Calculated properties

AuSb4Te7 (P-3m1), Bi substituting for Sb (site 2 of 2), 1 in 12 by DFT-LDA => density of states within about 0.4 eV of the Fermi level 0.358 states/eV per atom
NiRh2MgN (P4/mmm, #123) by vdW-DF2 => density of states within about 0.4 eV of the Fermi level 0.726 states/eV per atom
Zr2B (R3m, #160), neutral vacant zirconium site (site 1 of 4), 24-atom cell by r²SCAN-L => density of states within about 0.4 eV of the Fermi level 0.803 states/eV per atom
Zn3Sr (C2/m, #12), lithium-for-zinc substitution (site 3 of 3), 1 in 27 by HSE06 hybrid DFT => density of states within about 0.4 eV of the Fermi level 0.427 states/eV per atom
ZnHf3O (Cmcm, #63) by r2SCAN meta-GGA => density of states within about 0.4 eV of the Fermi level 0.543 states/eV per atom
Mn2Co3Ni3 (P4mm), neutral Ni vacancy (next to 4 Co, 4 Mn and 4 Ni), 32-atom cell by r2SCAN meta-GGA => density of states within about 0.4 eV of the Fermi level 0.748 states/eV per atom, spin polarisation near the Fermi level -51.02 %, net spin moment of the cell 58.13 μB, largest spin moment on one atom 3.684 μB
Ga2NAs (Pmc21, #26) by r2SCAN meta-GGA => density of states within about 0.4 eV of the Fermi level 0.035 states/eV per atom
MoWS2Te2 (P21/m, #11), antimony-for-molybdenum substitution, 1 in 4 by vdW-DF3-opt2 => density of states within about 0.4 eV of the Fermi level 0.396 states/eV per atom